Calculated properties

trigonal BaCuIO6 (P312, #149) by DFT (r2SCAN) => I–O nearest-neighbor distance 1.89 Å, Cu–O nearest-neighbor distance 1.99 Å, Ba–O nearest-neighbor distance 2.68 Å
trigonal LiBa3Tc2O9 (P-3m1, #164) by DFT (r2SCAN) => Li-site V_zz -0.03 ×10²¹ V/m², Tc-site V_zz -1.19 ×10²¹ V/m², EFG asymmetry (Tc) 0.45, magnitude of C_Q(Tc) 3.71 MHz, Tc NQR frequency ν_NQR (highest line) 0.608 MHz
orthorhombic La2Pd3 (Cmce, #64) by DFT (r2SCAN) => electronic density of states at the Fermi level N(E_F) 0.61 per eV per atom
tetragonal Na3Tl5 (I4/mmm, #139) by DFT (r2SCAN) => ΔE_f -0.11 eV per atom
hexagonal Sc2Fe3Cu (P63/mmc, #194) by DFT (r2SCAN) => μ_0M_s 0.73 T, spin polarisation at the Fermi level -45 %
tetragonal Sc4TiAu5 (P4/mmm, #123) by DFT (r2SCAN) => hyperbolic bandwidth 0.00 eV, ⟨ε_2^inter⟩ (800–2500 nm) 20
tetragonal Pt6InGa (P4/mmm, #123) by DFT (r2SCAN) => interband part of Im ε(ω) at a photon energy of 0.5 eV 29, interband part of Im ε(ω) at a photon energy of 0.75 eV 25, interband part of Im ε(ω) at a photon energy of 1 eV 27, interband part of Im ε(ω) at a photon energy of 1.25 eV 25, interband part of Im ε(ω) at a photon energy of 1.5 eV 27, interband part of Im ε(ω) at a photon energy of 2 eV 40
Ti5VGa6 (Immm) by DFT (r2SCAN) (remark: metallic, and in good metals electrons carry most of the heat) => ratio of bulk modulus to shear modulus 1.50, speed of sound (longitudinal) 5.98 km s⁻¹, shear sound velocity 3.55 km s⁻¹, average sound speed v_avg 3.93 km s⁻¹, characteristic Debye temperature Θ 473 K, minimum lattice thermal conductivity 1.2 W/(m·K)
tetragonal Pd5AlSn (P4/mmm, #123) by DFT (r2SCAN) => Pd 4d electron count per atom (filled states) 9.4, centroid of the occupied Pd 4d PDOS (E_F = 0) -2.71 eV, Al 3p electron count per atom (filled states) 1.9, centroid of the occupied Al 3p PDOS (E_F = 0) -3.78 eV, Sn 5s electron count per atom (filled states) 1.4, centroid of the occupied Sn 5s PDOS (E_F = 0) -7.68 eV
orthorhombic SBr4 (Ama2, #40) by r2SCAN+rVV10 => in-plane m_e* 2.1 m₀, electron effective mass for density of states calculations 1.7 m₀, electron effective density of states (Nc) at 300 K 5.5e+19 cm^-3, energy of the next conduction band above the lowest one 0.10 eV, effective hole mass 1.5 m₀, in-plane hole effective mass m*_h,∥ 1.0 m₀
BaLa2In2S7 (Pbam) by DFT (r2SCAN) => shear elastic modulus 30.7 GPa, Young's modulus 78.0 GPa, Poisson's ratio σ 0.27, mass per unit volume 4.83 g/cc, K 56.2 GPa, A_U 0.13
tetragonal RbLi2Mg2F7 (I4/mmm, #139) by DFT (r2SCAN) => in-plane (ab) electron effective mass 0.53 m₀, electron effective mass along c 0.63 m₀
orthorhombic Er6Co2Ga (Immm, #71) by DFT (r2SCAN) => ΔE_f -0.28 eV per atom
BaCuPu2N4 (Cmcm) by DFT (r2SCAN) => electronic density of states N(E_F) with SO coupling 0.29 per eV per atom
tetragonal Sc5Co4Si10 (P4/mbm, #127) by DFT (r2SCAN) => Bader volume averaged over Sc sites 10.6 Å3, Bader volume averaged over Co sites 14.8 Å3, Bader volume averaged over Si sites 16.7 Å3
orthorhombic Ba5PdAu2N (Cmc21, #36) by DFT (r2SCAN) => electronic density of states N(E_F) with SO coupling 0.58 per eV per atom
Y3Fe7Cu2 (R-3m) by DFT (r2SCAN) => Cu-site V_zz -5.44 ×10²¹ V/m², EFG asymmetry (Cu) 0.00, magnitude of C_Q(Cu) 28.9 MHz, Cu NQR frequency ν_NQR (highest line) 14.5 MHz
tetragonal YIrIn5 (P4/mmm, #123) by DFT (r2SCAN) => reflectivity (450 nm) 56 %, reflectivity (550 nm) 57 %, reflectivity (633 nm) 58 %, reflectivity (650 nm) 57 %
La4IrPd (P21/m) by DFT (r2SCAN) => Pd 4d electron count per atom (filled states) 9.2, centroid of the occupied Pd 4d PDOS (E_F = 0) -3.42 eV
orthorhombic WMo2Ru5 (Fmm2, #42) by DFT (r2SCAN) => average partial charge on tungsten by Bader partitioning 0.79 e, average partial charge on molybdenum by Bader partitioning 0.68 e, average partial charge on ruthenium by Bader partitioning -0.43 e
SrVF7 (P21/m) by DFT (r2SCAN) => b-axis hole mass m_h,b 3.4 m₀, hole mass m_h at 19 degrees from [10−1] 8.5 m₀, hole effective mass along [101] 12 m₀
orthorhombic Ba6SbSe4 (Cmcm, #63) by hybrid DFT (HSE06) => calculated energy gap 0.09 eV
monoclinic Cs2La4Cu4S9 (C2/m, #12) by r2SCAN+rVV10 => Cs-site V_zz 6.35 ×10²¹ V/m², EFG asymmetry (Cs) 0.96, magnitude of C_Q(Cs) 0.526 MHz, Cs NQR frequency ν_NQR (highest line) 0.102 MHz
orthorhombic Cs2BaPb4 (Cmcm, #63) by DFT (r2SCAN) => Pb–Pb nearest-neighbor distance 3.15 Å, Ba–Pb nearest-neighbor distance 3.80 Å, Cs–Pb nearest-neighbor distance 3.97 Å
cubic Cs2LiAsBr6 (Fm-3m, #225) by r2SCAN+rVV10 => average volume per atom 31.1 Å3/atom
SrCoI4 (I41/amd) by r2SCAN+U+rVV10 => average volume per atom 42.0 Å3/atom
MoMnGaC (P-6m2) by DFT (r2SCAN) => volume-normalised absorption cross-section of a small spherical particle in water over 400–700 nm 11 μm²/μm³, volume-normalised absorption cross-section of a small spherical particle in water over 700–1350 nm 4.6 μm²/μm³
orthorhombic BaNiTiS3 (Cmcm, #63) by DFT (r2SCAN) => average partial charge on barium by Bader partitioning 1.43 e, average partial charge on nickel by Bader partitioning 0.35 e, average partial charge on titanium by Bader partitioning 1.76 e, average partial charge on sulfur by Bader partitioning -1.18 e
orthorhombic CoPdRh2O6 (Cmmm, #65) by r2SCAN+U => Co local moment 2.58 Bohr magnetons, Pd local moment -0.03 Bohr magnetons, Rh local moment -0.37 Bohr magnetons
Na2CeBr6 (R-3) by r2SCAN+rVV10 => energy above the convex hull 1 meV/atom, atomisation energy per atom 3.50 eV per atom, mass per unit volume 3.88 g/cc
hexagonal Hf4AuGaC2 (P-6m2, #187) by DFT (r2SCAN) => Bader volume averaged over Hf sites 13.3 Å3, Bader volume averaged over Au sites 25.5 Å3, Bader volume averaged over Ga sites 23.7 Å3, Bader volume averaged over C sites 13.9 Å3
tetragonal CrRh5Pt2 (I4/mmm, #139) by DFT (r2SCAN) => single-crystal elastic constant C11 393 GPa, single-crystal elastic constant C12 198 GPa, single-crystal elastic constant C13 178 GPa, single-crystal elastic constant C33 385 GPa, single-crystal elastic constant C44 161 GPa, single-crystal elastic constant C66 190 GPa